Simulation summary

Ga substituting for Al (site 1 of 4) in In₂Al₄As₃Sb₃ [#8] (6.25% Ga-doped) was studied in GGA-PBEsol, where its computed widest gap near the Fermi level equals 0.279 eV and its computed gap between filled and empty levels equals 0.279 eV.
Within HSE12+SOC, Pt2CuS4 [P-1] is found to have a computed widest gap near the Fermi level of 1.333 eV and a computed gap between filled and empty levels of 1.333 eV.
A neutral In-on-B antisite in InAl2BP4 [Pm] (32-atom cell) was studied in HSE, where its computed widest gap near the Fermi level equals 1.577 eV and its computed gap between filled and empty levels equals 1.577 eV.
Sr₂SbSnAs [#2] was studied in BEEF-vdW, where its computed widest gap near the Fermi level equals 0.248 eV and its computed gap between filled and empty levels equals 0.248 eV.
Pt substituting for Cu in chalcopyrite copper aluminum selenide [#122] (1 of 8 replaced) was studied in HLE17, where its computed widest gap near the Fermi level equals 1.182 eV and its computed gap between filled and empty levels equals 0.000 eV. When undoped CuAlSe2 (chalcopyrite, I-42d) is measured, the band gap is 2.7 eV (298 K).
Within HSE, Ni substituting for Ga in AgGaGeSe₄ [#82] (1 of 5 replaced) is found to have a computed widest gap near the Fermi level of 0.941 eV, a computed gap between filled and empty levels of 0.941 eV, a net spin moment of the cell of 3 μB and a largest spin moment on one atom of 1.564 μB. When undoped AgGaGeSe4 (tetragonal) is measured, the band gap is 2.27 eV.
Within PBEsol+D3, InAl₃B₂P₆ [#1] is found to have a computed widest gap near the Fermi level of 0.562 eV and a computed gap between filled and empty levels of 0.562 eV.
A neutral vacant O site (next to 3 Mo) in ordered W₀.₅Mo₀.₅O₂ [#187] (24-atom supercell at +2% (0001) epitaxial strain) was studied in HSEsol, where its computed widest gap near the Fermi level equals 0.311 eV and its computed gap between filled and empty levels equals 0.311 eV.
S substituting for As in CsKAs₂P [#69] (1 of 12 replaced) was studied in HSE (remark: doubtful), where its computed widest gap near the Fermi level equals 0.506 eV.
Within DFT-LDA, Hf₂Zr₂S₇Se [#156] is found to have a computed widest gap near the Fermi level of 0.380 eV and a computed gap between filled and empty levels of 0.380 eV.
Within GGA-PBEsol, a neutral Hg vacancy (site 1 of 3) in Hg3Zn5S6Se2 [P3m1] (48-atom cell) (remark: doubtful) is found to have a computed widest gap near the Fermi level of 0.274 eV.
Mg₃MoN₄ [#31] was studied in TASK, where its computed widest gap near the Fermi level equals 3.882 eV and its computed gap between filled and empty levels equals 3.882 eV.